Computed values

According to r2SCAN, TiPO4 (Cmcm) (+1% biaxial strain in the (010) plane, other dimensions held) has a theoretical energy gap of 0.00 eV.